DFT results

| Crystal | Space group | Theory | Refractive index anisotropy (Δn) | Refractive index n |
|---|---|---|---|---|
| orthorhombic CuKS3Zr | #63 | r²SCAN, of the electrons alone, at long wavelengths | 0.848 | 2.692 |